With transition-state theory on HSE06-D3(BJ)//r²SCAN+rVV10 with a ωB97M-V cluster correction, we obtain for the reaction SiH2Cl2(g) → SiH2Cl* + Cl* (dissociative adsorption) at the two atoms of one dimer (bare Si and bare Si) on otherwise Cl-covered Si(001)-2×1 (2.36 nm² cell) (remark: r2SCAN+rVV10 missed its lab check on barriers) a log10 of the rate of crossing the barrier in s⁻¹ (from the gas at 1 Torr, per free site, 400 °C) of 4.6, a log10 of the rate of crossing the barrier in s⁻¹ (from the gas at 1 Torr, per free site, 600 °C) of 3.9, a log10 of the rate of crossing the barrier in s⁻¹ (from the gas at 1 Torr, per free site, 800 °C) of 3.5, a log10 of the rate of crossing the barrier in s⁻¹ (from the gas at 1 Torr, per free site, 1000 °C) of 3.2, a log10 of the rate constant of crossing the barrier in s⁻¹ (from the adsorbed state, 400 °C) of 10.5 and a log10 of the rate constant of crossing the barrier in s⁻¹ (from the adsorbed state, 600 °C) of 10.9.

Calculations on the etch step (*O)3SiCl + HF(g) → (*O)3SiF + HCl(g) (HF replacing Cl) on (101)-oriented α-cristobalite SiO2 with 4.9 single surface silanol groups per square nanometer (lateral cell size: 1.63 nm²) with transition-state theory on RPBE//r²SCAN+rVV10 (remark: r2SCAN+rVV10 missed its lab check on barriers; a higher saddle may lie on the way) yield a log10 of the rate of crossing the barrier in s⁻¹ (from the gas at 1 Torr, per free site, 25 °C) of -20.7, a log10 of the rate of crossing the barrier in s⁻¹ (from the gas at 1 Torr, per free site, 250 °C) of -10.7, a log10 of the rate of crossing the barrier in s⁻¹ (from the gas at 1 Torr, per free site, 600 °C) of -5.3, a log10 of the rate constant of crossing the barrier in s⁻¹ (from the adsorbed state, 25 °C) of -16.5, a log10 of the rate constant of crossing the barrier in s⁻¹ (from the adsorbed state, 250 °C) of -3.9 and a log10 of the rate constant of crossing the barrier in s⁻¹ (from the adsorbed state, 600 °C) of 2.8.